Simulation summary

With PBEsol, we obtain for a Si dopant on a N site (Si<sub>N</sub>) in antiperovskite Sr<sub>3</sub>NBi (site fraction 1/7) (remark: doubtful) a net spin magnetic moment per cell of 0.185 μB and a highest spin moment of any atom of 0.063 μB.
Calculations on a neutral missing Se atom (V<sub>Se</sub>) (3-fold site) in Te<sub>3</sub>Se<sub>4</sub> (C2/m) (Te-rich case, periodic cell with 35 atoms) with r2SCAN+D3(BJ) (remark: doubtful: the cells may differ in a second way, such as a distortion that only some of them made, so their differences needn't come from the stated change) yield an E<sub>f</sub> of 0.45 eV.
With r²SCAN, we obtain for the (110) surface of Al<sub>5</sub>Pd<sub>4</sub>Mn (P4/mmm) (8.5 Å thick film) a density of states N(E) averaged over approximately E<sub>F</sub> ± 0.2 eV of 0.397 states/eV per atom, a spin polarisation in the vicinity of the Fermi level of -9.75 % and a highest spin moment of any atom of 3.864 μB.
Calculations on Zn<sub>3</sub>YMg<sub>3</sub> (P6<sub>3</sub>/m) with HSE06 (remark: doubtful: it includes the strain energy of another functional's geometry) yield a ΔE<sub>f</sub> of -0.17 eV atom⁻¹.
With r²SCAN, we obtain for a (001)-oriented slab of PtY<sub>2</sub>Si (about 7 Å thick, orientation given in the ordered crystal's axes, with lutetium in place of the outermost yttrium) a work function φ of 2.81 eV.
With SOGGA, we obtain for Ti3Pt2NiGe3 (P3m1) (remark: doubtful: it includes the strain energy of another functional's geometry) a ΔE<sub>f</sub> of -0.81 eV atom⁻¹.
Calculations on Pd<sub>8</sub>Te<sub>7</sub>Cl (P-3m1) (two widely spaced dopants) with MS0 (remark: doubtful: it includes the strain energy of another functional's geometry) yield an energy of the pair relative to the two isolated defects of 0.231 eV.
With PBEsol, we obtain for a (110)-oriented slab of Al<sub>3</sub>CuFe<sub>2</sub> (thickness ≈ 8 Å) a work function φ of 4.78 eV.